Compound, System, Functional, Remark, Result
one O2 molecule on free-standing monolayer 1H-MoS2 with one S vacancy in the upper face, in its physisorption well on the upper side, rev-vdW-DF2 on r²SCAN+rVV10 geometries, the molecule can also react with the sheet, total magnetic moment 2 μ_B
Rh(acac)(CO)2 adsorbed on Rh(111) precovered with 3.8 NH per nm², "1.57 nm² cell, acac: acetylacetonate", r²SCAN+rVV10//rev-vdW-DF2, the same calculation in rev-vdW-DF2 missed its lab check on clean surfaces; the slab's lower magnetic state isn't used, "adsorption energy, with more negative values meaning stronger binding -3.46 eV; shift in adsorption energy vs. the clean surface (positive if weaker) 0.48 eV"
bare C54-TiSi2(001), "surface Ti atom (bonded to H and 8 Si; level with the adsorbate-free surface's top heavy atom) beside reacted HBr (split into Br (on Ti) and H (on Si and Ti)), coverage 0.64 per nm²", PBEsol ΔSCF on r²SCAN+rVV10 geometries, "its lab check passed, but had no case like this; the thin slab distorts; the surface is metastable, as it has a lower form; its calibration, in a metal, may not carry over; other products may be lower", binding energy E_b of the titanium 2p3/2 level with respect to the Fermi energy after calibration to one experimental line 453.83 eV
the aqueous cleavage of the Si-O bond of SiF3-OSi(OH)3 (a cluster model of SiO2) by NH3, "3 further explicit waters, etchant at 1 mol/L, associative path", r²SCAN-D4/SMD//B3LYP-D4, this method missed its lab check, "overall free-energy barrier ΔG‡ (25 °C, largest climb from the reactants or any earlier minimum, even an off-pathway one) 73.2 kJ mol⁻¹; common logarithm of the transition-state theory (TST) rate per bond per second in 1 molar etchant at 25 °C 0.0"
Si-H scission by F⁻(aq) (SiGe model cluster: Si(GeH₃)₃-H), "3 additional explicit water molecules, 1 M etchant, associative mechanism", r²SCAN-D4/SMD//B3LYP-D4, this method missed its lab check, Gibbs energy of activation at 25 °C taken as the largest increase from the reactants or any preceding minimum 110.7 kJ mol⁻¹; common logarithm of the transition-state theory (TST) rate per bond per second in 1 molar etchant at 25 °C -6.6
gas-phase DEA channel InCl₂(NH₃) + e⁻ → InCl(NH₃)⁻ (as loosely bound fragments) + Cl, -, CCSD(T)//ωB97X-D3(BJ), not checked against measurements, 0 K thermochemical threshold energy 2.04 eV
clean RuAl(110) surface, "surface Al atom (bonded to 6 Ru and 3 Al, and to Cl of the adsorbate; level with the adsorbate-free surface's top heavy atom; one of 2 alike) beside reacted Cl2 (split into 2 × Cl (on Al and Ru)), 1.00 nm⁻² coverage", PBEsol ΔSCF on r²SCAN+rVV10 geometries, "its lab check passed, but had no case like this; other products may be lower", ΔBE(Al 2p3/2) vs. the substrate peak 0.68 eV
bare W(110) surface, "reaction AlMe2(OiPr) → AlC4H10O* + CH3* (AlMe2(OiPr) = isopropoxodimethylaluminium) at a full inhibitor layer of (dimethylamino)trimethylsilane (bound by SiMe3(NMe2) → SiC5H14N* + ½ H2; 2.0 per nm²), less one molecule per cell,, 1.48 nm² periodic slab, gas held at 10 Pa", transition-state theory on optB88-vdW//r²SCAN+rVV10, "not checked against measurements; from a constrained structure, not a true saddle; with estimated vibrations", "Arrhenius activation energy of the reaction from the adsorbed state at 250 °C 0.23 eV; common logarithm of the forward reaction rate coefficient (per second, from the adsorbed state) at 250 °C 10.9; log10 k_r (reverse reaction, k_r in s⁻¹) at 250 °C 11.1; log10 of the forward turnover frequency in s⁻¹ at 250 °C, neglecting the reverse reaction 4.3"
amorphous In-Ga oxide (In:Ga = 3:1), "O atom (bonded to 2 In and 1 Ga; 2.74 Å from the defect) at an O vacancy (charge 0; the missing O was bonded to 3 In and 1 Ga; nearest metals In at 1.9 Å, In at 2.2 Å, In at 2.5 Å, Ga at 3.1 Å and Ga at 3.5 Å)", r2SCAN meta-GGA, such values missed their lab check; a learned potential made the glass; it may ionize in a larger cell; includes a lasting rearrangement of the glass, NQCC C_Q for ¹⁷O 5.58 MHz; η (EFG) 0.81
"gallium zinc oxide (amorphous, 1 Ga per 5 Zn)", "O atom (bonded to 1 Ga and 2 Zn; 2.16 Å from the defect) at interstitial H (charge +1; as a hydroxyl; nearest metals Zn at 2.4 Å, Zn at 2.5 Å, Zn at 2.5 Å, Zn at 2.6 Å and Zn at 2.6 Å)", r2SCAN meta-GGA, such values missed their lab check; a learned potential made the glass, NQCC C_Q for ¹⁷O 5.19 MHz; η (EFG) 0.25
electron-impact cracking of SnF(NH₂) gas to SnF⁺ + NH₂ + 2e⁻, -, CCSD(T)//ωB97X-D3(BJ), not checked against measurements, 0 K thermochemical threshold energy 10.60 eV
"monoclinic (P21/c) Hf0.5Zr0.5O2 with La on 6.25% of the cation sites, Ge on 3.12% of the cation sites and compensating vacancies on 1.56% of the O sites", "stress-free, one quasi-random Zr15Hf14La2GeO63 cell", r2SCAN meta-GGA, not checked against measurements, theoretical VBM–CBM gap (counting any defect levels) 3.96 eV
bare Mo(110) surface, "Mo(CO)6 adsorbed on a full inhibitor layer of hexanethiol (bound by HexSH → C6H13* + S* + ½ H2; 2.6 per nm²), less one molecule per cell,, 1.54 nm² periodic slab, gas held at 10 Pa", transition-state theory on r²SCAN+rVV10, not checked against measurements; the adsorbed molecule has taken so much charge that it has all but reacted; with estimated vibrations, "log10 of the equilibrium site occupancy (fraction of sites) by the intact molecule at 250 °C, neglecting reactions 0.0"
amorphous-phase ZrO₂, "reaction Zr-O + NH3 → Zr-NH2 + H-O of one molecule with one Zr-O bond, one site picked for a low TS (d(Zr–O) = 2.02 Å, CN(attacked Zr) = 6 O, CN(leaving O) = 3 Zr, ∠Zr–O–Zr = 130° and 132° to the bond), product", r²SCAN+rVV10, a learned potential made the glass; other bonds change too; the attacked bond doesn't fully break, net charge on the attacked Zr by Bader partitioning 2.63 e; leaving O Bader charge -1.35 e; partial charge (Bader) on the molecule's N -1.44 e; q_Bader(transferred H) 0.62 e
CH on Zn-precovered Ir(111) (15.5 Zn/nm²), lateral cell area: 1.03 nm², RPBE//rev-vdW-DF2, the same calculation in rev-vdW-DF2 missed its lab check on clean surfaces, formation energy referenced to gas-phase CH₄ and H₂ 3.17 eV; shift in adsorption energy vs. the clean surface (positive if weaker) 2.35 eV
atomic Cl overlayer on the Si-Ti co-terminated (0001) face of Ti₅Si₃, lateral cell area: 1.44 nm², rev-vdW-DF2, the program warned about an electronic state, work function for an areal density of 0.7 adsorbates per nm² 4.52 eV; average QTAIM (Bader) charge per adsorbate at 0.7 nm⁻² -0.73 e; work function for an areal density of 2.8 adsorbates per nm² 4.84 eV; average QTAIM (Bader) charge per adsorbate at 2.8 nm⁻² -0.68 e; work function for an areal density of 11.1 adsorbates per nm² 5.62 eV; average QTAIM (Bader) charge per adsorbate at 11.1 nm⁻² -0.62 e